{"formula": "reaction Al(acac)I* → AlI* + acac* on Al/Cu-terminated θ-CuAl2(101)", "case": "acac: acetylacetonate", "xc": "optB88-vdW//rev-vdW-DF2", "remark": "the same calculation in rev-vdW-DF2 missed its lab check", "activation barrier from the adsorbed reactant [eV]": 1.29}
{"formula": "CH3N(CH3)CH2CHN(CH3)CH3* → CH3N(CH3)CHCH2* + N(CH3)2* on the Ni/Si-terminated NiSi(010) surface (b < a < c)", "xc": "RPBE//rev-vdW-DF2", "activation barrier from the adsorbed reactant [eV]": 1.27}
{"formula": "the reaction N2O* → N2* + O* on Rh(111) precovered with 9.9 O per nm²", "case": "1.01 nm² cell", "xc": "rev-vdW-DF2", "remark": "this method missed its lab check on clean surfaces' barriers; the barrier may be far too high, as the path may not begin at the reactant's lowest pose; the layer rearranges into a higher form than its reference, and a lower one may exist; the search may have missed a lower arrangement of the layer", "activation barrier from the adsorbed reactant [eV]": 1.06, "energy of the transition state relative to the gas-phase reactant [eV]": 0.84}
{"formula": "N2H4* → NH2NH* + H* step on Mo(110) with a PhCH3 precoverage of 1.1 nm⁻²", "case": "periodic surface cell of 1.75 square nanometres", "xc": "RPBE//rev-vdW-DF2", "activation barrier from the adsorbed reactant [eV]": 0.60, "reverse activation barrier from the separately adsorbed products [eV]": 1.82}